First-principles data

monoclinic Zn4Lu3YP4O4 (Pm) by DFT (r2SCAN) => average distance between Lu and its 4 nearest neighbours 2.258 Å, average distance between Y and its 4 nearest neighbours 2.294 Å